{"formula": "PbCdSeTe", "sg": "R3m", "case": "neutral Pb vacancy, under +3% of biaxial strain in the (0001) plane (on the ordered crystal's own axes), 28-atom cell", "xc": "GGA-PBEsol", "mean radial shift ⟨Δr⟩ of the defect's first neighbours (negative if inward) [Å]": 0.131, "maximum host-atom displacement Δr_max [Å]": 0.221}
{"formula": "Y3ScCu4", "sg": "Im-3m", "case": "neutral Sc vacancy, 32-atom cell", "xc": "GGA-PBE", "mean radial shift ⟨Δr⟩ of the defect's first neighbours (negative if inward) [Å]": 0.269, "maximum host-atom displacement Δr_max [Å]": 0.269}